Simulation summary

- La5Ge3N(301) (I4/mcm, No. 140): r²SCAN+rVV10 (remark: perhaps lowered by a distortion) surface energy 1.1 J/m²